| formula | space group | system | functional | mean of the two principal surface stresses (tension positive) [N/m] |
|---|---|---|---|---|
| Co2TiGe | Fm-3m | (100) surface, ending in half a plane of Co over TiGe | r2SCAN | 2.9 |
| BaZnSi(0001) slab | P6₃/mmc | top layer half a plane of Ba, then ZnSi | r2SCAN | 0.3 |
| beta-SnF₂(001) slab | - | top layer F, then Sn | r2SCAN | 0.0 |
| Ru₂Al₃(101) slab | I4/mmm | top layer Ru, then Al | r2SCAN | 1.9 |
| Ca₃Y₃ScS₈(0001) slab | R3̄m | top layer half a plane of Ca, then S | r2SCAN | 0.0 |
| Ba₃P₂(110) slab | I4̄2d | top layer half a plane of Ba, then Ba₂P₂, P, Ba, 2 P, Ba, P, Ba₂P₂, 6 Ba and Ba₂P₂ | r²SCAN+rVV10 | 0.1 |
| BaOs₂P₂(001) slab | I4/mmm | top layer half a plane of Ba, then P | r2SCAN | 1.0 |
| Hf₂Nb₂C₃(001) slab | C2/m | top layer Nb, then C | r2SCAN | 1.5 |
| Ti₃IrPtIn₃(0001) slab | P6̄ | top layer half a plane of Ti, then IrPtIn₃ | r2SCAN | 0.6 |
| PSe | P21/c | (001) surface, ending in P over Se | r²SCAN+rVV10 | 0.0 |
| LaCrGe₃(101̄1) slab | P6₃/mmc | top layer half a plane of Cr, then La | r2SCAN | 0.6 |
| C15 LaIr₂(111) slab | - | top layer half a plane of Ir, then La | r2SCAN | 3.7 |
| UPd₂Ga(110) slab | Pnma | top layer PdGa, then U | r2SCAN | 0.9 |
| MnPd₂(013) slab | Pnma | top layer MnPd₂, then MnPd₂ | r2SCAN | 1.5 |
| Gd2AlGe2 | C2/c | (001) surface, ending in half a plane of Al over Gd | r2SCAN | 1.3 |
| Cu₂BeSiTe₄(101) slab | I4̄2m | top layer half a plane of Be, then Te | r²SCAN+rVV10 | 0.1 |
| ordered CdTe₀.₅S₀.₅(001) slab | I4̄2d | top layer half a plane of Cd, then TeS | r²SCAN+rVV10 | 0.1 |
| BaLa₂S₄(100) slab | Pnma | top layer Ba, then S | r²SCAN+rVV10 | 0.5 |
| Ba₅Sr₄(100) slab | I4/mmm | top layer Sr, then 2 Ba and BaSr₂ | r2SCAN | 0.3 |
| Mo₅B₂P(101) slab | I4/mcm | top layer half a plane of P, then Mo | r2SCAN | 2.5 |
| YbRh₂(100) slab | Fd3̄m | top layer half a plane of Rh, then Yb | r2SCAN | 2.0 |
| bcc Mg(100) slab | - | top layer Mg, then Mg | r2SCAN | 1.1 |
| Sc₂S(110) slab | P4/nmm | top layer Sc₂S, then Sc₂S | r2SCAN | 0.9 |
| beta-Au₂Al(100) slab | - | top layer half a plane of Au, then half a plane of Au and Au | r2SCAN | 2.6 |
| Th₂FeB₁₀(010) slab | Pbam | top layer B, then B and Th | r2SCAN | 2.0 |
| HgSnSe(111) slab | Cmme | top layer half a plane of Hg, then Sn | r²SCAN+rVV10 | 0.1 |
| LaCuMgS₃(100) slab | P2₁/m | top layer S, then Mg | r2SCAN | -0.1 |
| Co₂TiGa(100) slab | Fm3̄m | top layer half a plane of Co, then TiGa | r2SCAN | 3.2 |
| B20 RhSi(110) slab | P2₁3 | top layer Si, then RhSi | r2SCAN | 2.2 |
| rocksalt PrAs(110) slab | - | top layer half a plane of PrAs, then PrAs | r²SCAN+rVV10 | 0.5 |
| Pb(AsF₆)F(1̄31) slab | P1̄ | top layer half a plane of F, then half a plane of As₂F₁₀, 2 F, Pb, Pb, half a plane of F and As₂F₁₀ | r²SCAN+rVV10 | 0.3 |
| MgZnTe2 | I-42d | (110) surface, ending in Te over MgZn | r²SCAN+rVV10 | 0.3 |